1. Ca$_2$V$_3$O$_8$ [C2/m, No. 12]: Boltzmann equation in r2SCAN+U (remark: without scattering by spins) r2SCAN+U Boltzmann-transport phonon thermal conductivity anisotropy factor (highest/lowest direction) at room temperature 1.16, lattice thermal conductivity along the least conductive direction at room temperature (BTE, r2SCAN+U) 5.50 W/(m·K), average lattice thermal conductivity at room temperature from the Boltzmann transport equation with r2SCAN+U 5.81 W/(m·K), κ$_l$,avg at room temperature and grain size d = 50 nm from r²SCAN+U 3.6 W/(m·K)
2. CuCr2O4 [I41/amd]: r2SCAN+U, harmonic softest zone-centre optic mode frequency (r²SCAN+U, negative when imaginary) 50 cm^-1, max. phonon frequency at q = 0 (r2SCAN+U, without NAC) 646 cm^-1, lowest vibrational frequency among modes that double the unit cell (r2SCAN with Hubbard U, negative for an unstable mode) 50 cm^-1, r2SCAN+U most negative phonon frequency (0 if no imaginary modes) 0 cm^-1, maximum phonon frequency (r2SCAN+U) 648 cm^-1, average phonon frequency (r2SCAN+U) 392 cm^-1
3. In$_2$BiTe [R-3m, No. 166]: r2SCAN formation energy -0.19 eV/atom
4. V$_6$NiGe [Pm-3, No. 200]: r2SCAN atomic volume 12.9 Å3/atom
5. Sr3GaN3 [P63/m], temperature: 300: derived from AMSET without the carriers' screening of phonons (r2SCAN's bands fitted to HSE06's, with spin-orbit coupling), and from the phonons' Boltzmann equation (r2SCAN) maximum p-type thermoelectric figure of merit at 900 K (κ$_L$ scaled from 300 K) 0.297
6. β-dibarium titanate: r2SCAN lattice thermal conductivity along the most conductive direction at room temperature (BTE, r2SCAN) 1.55 W/(m·K)
7. TlV$_3$O$_8$ [P2$_1$/m, No. 11]: r2SCAN κ$_L$ along a at room temperature (BTE, r2SCAN) 1.67 W/(m·K), κ$_L$ along b at room temperature (r2SCAN, phonon BTE) 1.34 W/(m·K), κ$_L$ along c at room temperature (r2SCAN-BTE) 0.48 W/(m·K), mean free path above which phonons carry half of the heat at room temperature (Boltzmann transport, r²SCAN) 1.9 nm, isotopically pure average lattice thermal conductivity at room temperature (r2SCAN, BTE) 1.17 W/(m·K), 4-phonon to total scattering rate ratio for heat-carrying modes (phonon BTE, r2SCAN, 300 K) 13.0 %
8. Fe$_5$Ir [P-3m1, No. 164]: r2SCAN formation energy -0.12 eV/atom